Simulation summary

Crystal & Symmetry & System & Functional & Remark & Result \\
\hline
diffusion of the pair of substitutional Si and a vacancy on Ta sites along the Σ7 (21-30) twin boundary in WC-type TaN & - & - & PBEsol & not checked against measurements; not relaxed in its magnetic state & segregation energy from the same defect in bulk TaN (negative if bound) -1.50 eV \\
CH₃CHNCH₃–NiSi(010) adsorption system (nickel/silicon surface termination, Miller indices in the b < a < c setting) & - & - & rev-vdW-DF2 & this method missed its lab check on binding energies & harmonic free energy of adsorption at 10 Pa (200 °C) -0.78 eV; harmonic free energy of adsorption at 10 Pa (300 °C) -0.49 eV; harmonic free energy of adsorption at 10 Pa (400 °C) -0.20 eV \\
single interstitial Ni atom in a-MgSiO₃ & - & mean over cells' lowest sites & DD-PBE0 on r2SCAN geometries & not checked against measurements; a learned potential made the glass & transition level above valence band (+2/+1) 4.25 eV; transition level above valence band (+1/-1) 5.75 eV \\
ZrO2 & Pca21 & polar orthorhombic structure, axes b < c < a, in tension along [001], other stresses relaxed & r2SCAN & - & transverse strain (perpendicular to the load and to [100], at 1% tensile strain) -0.3 %; transverse strain (perpendicular to the load and to [100], at 2.5% tensile strain) -0.7 %; transverse strain (perpendicular to the load and to [100], at 5% tensile strain) -1.5 %; transverse strain (perpendicular to the load and to [100], at 6.2% tensile strain) -2.0 %; transverse strain (perpendicular to the load and to [100], at 7.5% tensile strain) -2.5 %; transverse strain (perpendicular to the load and to [100], at 7.9% tensile strain) -2.7 % \\
IrO₂ (iridium oxide) & P4₂/mnm, tetragonal & V_O–S complex & r2SCAN & not checked against measurements & log10 of the vacancies per host atom needed to trap half of the S (100 °C) -74.4; log10 of the vacancies per host atom needed to trap half of the S (400 °C) -41.3; log10 of the vacancies per host atom needed to trap half of the S (800 °C) -26.0 \\
the gas-phase oxidative addition Rh(Me-amd)(CO)2 + SiH2Cl2 → Rh(Me-amd)(SiH2Cl)Cl(CO)2 & - & Me-amd: N,N'-dimethylacetamidinate & ωB97M-V//ωB97X-D3(BJ) & this method missed its lab check on transition metals' reaction enthalpies; the path may end in a higher isomer of the product & reaction enthalpy at 298 K -3.4 kJ/mol; Gibbs energy of reaction at 100 °C and 1 bar 64.9 kJ/mol; Gibbs energy of reaction at 200 °C and 1 bar 83.7 kJ/mol; Gibbs energy of reaction at 300 °C and 1 bar 102.4 kJ/mol; Gibbs energy of reaction at 400 °C and 1 bar 121.0 kJ/mol \\
amorphous Al2O3 with 7.2 OH per nm² & - & N atom (bonded to 2 C and Mo) of intact adsorbed Mo(NtBu)2(NMe2)2, coverage 0.45 per nm² & r2SCAN on r2SCAN+rVV10 geometries & one small patch, and a learned potential made the glass; the surface is metastable, as it has a lower form; at best metastable, as a reacted form is lower; a bond of the surface opens & Bader charge of N (ground state) -1.16 e; Bader charge of N (with the core hole, counting its charge) -1.14 e; adsorbate's gain of Bader electrons with the core hole (which overstates the charge transfer) 0.09 \\
amorphous Ga-Zn mixed oxide with a molar Ga-to-Zn ratio of 1:1 & - & O atom (bonded to 2 Ga and 1 Zn; 3.06 Å from the defect) at an O vacancy (charge 0; the missing O was bonded to 2 Ga and 1 Zn; nearest metals Ga at 1.5 Å, Ga at 1.6 Å, Zn at 2.3 Å, Zn at 3.3 Å and Ga at 3.6 Å) & r2SCAN & such values missed their lab check; a learned potential made the glass & quadrupole coupling C_Q of ¹⁷O 4.31 MHz; field-gradient asymmetry η 0.56 \\
zincblende gallium arsenide & - & Re_Ga defect, in its lowest form at each charge & HSE06 & - & change in formation energy at a hydrostatic volume change of -1.5% (charge 0) -8 meV; change in formation energy at a hydrostatic volume change of +1.5% (charge 0) 9 meV; change in formation energy at -2% biaxial strain in the (001) plane (charge 0) -16 meV; change in formation energy at +2% biaxial strain in the (001) plane (charge 0) 11 meV; change in formation energy at -1% strain under uniaxial stress along [110] (charge 0) -4 meV; change in formation energy at +1% strain under uniaxial stress along [110] (charge 0) 3 meV \\
amorphous In-Zn mixed oxide with a molar In-to-Zn ratio of 1:1 & - & O atom (bonded to 1 In and 2 Zn; 3.49 Å from the defect) at interstitial H (charge -1; as H on metal; nearest metals Zn at 1.7 Å, In at 1.9 Å, Zn at 2.9 Å, Zn at 3.3 Å and Zn at 3.4 Å) & r2SCAN & such values missed their lab check; a learned potential made the glass; usually not the lowest form at this charge; includes a lasting rearrangement of the glass & quadrupole coupling C_Q of ¹⁷O 5.11 MHz; field-gradient asymmetry η 0.44 \\
reaction Al(N(CH3)2)Cl2* → Al(N(CH3)2)Cl* + Cl* on Al/Cu-terminated η2-CuAl(001) (axes b < c < a) & - & - & RPBE//rev-vdW-DF2 & this method puts whole depositions too far uphill & reaction energy (each species adsorbed separately) 0.00 eV \\
amorphous In-Ga mixed oxide with a molar In-to-Ga ratio of 2:1 & - & O atom (bonded to 3 Ga; 3.00 Å from the defect) at an O vacancy (charge +2; the missing O was bonded to 3 In and 1 Ga; nearest metals Ga at 1.8 Å, In at 2.1 Å, In at 2.1 Å, In at 2.6 Å and Ga at 3.8 Å) & LAK on r2SCAN geometries & such values missed their lab check; a learned potential made the glass; includes a lasting rearrangement of the glass & quadrupole coupling C_Q of ¹⁷O 5.56 MHz \\
CdSe (cadmium selenide) & P6₃mc, hexagonal & In replacing Cd at the I_2 fault, (0001) plane,, charge +1, relative to its site in the bulk on the polar fault's lower-energy side & r2SCAN (VASP) & not checked against measurements; uncertain by about 0.01 eV from the potential step across the fault & site energy (0.4 Å from the fault's middle towards the cation face, in cubic stacking) 0.026 eV; site energy (3.1 Å from the fault's middle towards the anion face, in cubic stacking) 0.003 eV; site energy (4.0 Å from the fault's middle towards the cation face, in hexagonal stacking) 0.047 eV; site energy (11.1 Å from the fault's middle towards the cation face, in hexagonal stacking) 0.051 eV \\
HfZrO₄ (HZO) & Pc, monoclinic & Si_Hf-Si_Hf pair, polar orthorhombic phase, Hf and Zr in alternate (001) planes, charge +1, spin 1/2, about C1 symmetry, nucleus: O with 1 Si at 1.75 Å and 2 Zr at 2.18 to 2.32 Å, 2.21 Å from the atom with the most spin & PBEsol on HSE06 geometries & a lower, rearranged state exists & isotropic ¹⁷O hyperfine coupling a -32.6 MHz; axial ¹⁷O hyperfine coupling b (A∥ = a + 2b) -45.5 MHz; quadrupole coupling eQVzz/h of ¹⁷O -2.62 MHz; net spin on the atom (in its Voronoi cell) 0.283 electrons \\
V_Si near the interface of SiO₂ on strain-relaxed Si₀.₂₅Ge₀.₇₅(001) & - & 1.0 Å into the Si0.25Ge0.75 from interface 1, at a site bonded to 1 Ge + 1 O + 2 Si & r2SCAN & one site in one model; a nearby site is lower; a lower state of another sort isn't counted; includes a wider rearrangement of the stack; its rebonding leaves an atom further out short of a bond; the same calculation in HSE06 missed its lab check & effective correlation energy U (charge 0) 0.53 eV \\
clean m-HfO₂(-111) & - & surface Hf atom (bonded to 6 O, and to Br of the adsorbate; 1.3 Å below the adsorbate-free surface's top heavy atom; one of 2 alike) beside reacted Br2 (split into Br (on Hf) and Br (on O)), coverage 0.76 per nm² & HSE06 ΔSCF on r2SCAN+rVV10 geometries & its lab check passed, but had no case like this; other products may be lower; less sure for a transition metal in a compound & core-level Hf 4f7/2 binding-energy shift (relative to the substrate's own line) 0.11 eV \\